Computed values

r²SCAN predicts that orthorhombic cesium rubidium cadmium fluoride (CsRb2CdF5) (Immm) (remark: doubtful) has a reciprocal of the direction-averaged inverse hole effective mass of 1.971 m0.
HSE06+D3 gives orthorhombic PbO a reciprocal of the direction-averaged inverse hole effective mass of 4.323 m0.
GGA-PBEsol predicts that Ga2SeTe2 (Cc) has a reciprocal of the direction-averaged inverse hole effective mass of 0.329 m0, a Voigt–Reuss–Hill shear modulus of 18.04 GPa, a modulus of elasticity (Hill average) of 44.25 GPa, a Poisson's ratio (Voigt–Reuss–Hill average) of 0.226 and a longitudinal wave speed cL in a polycrystal of 3.064 km/s.
r2SCAN+D3(BJ) predicts that monoclinic HfSSe (C2/m) has a reciprocal of the direction-averaged inverse hole effective mass of 0.302 m0.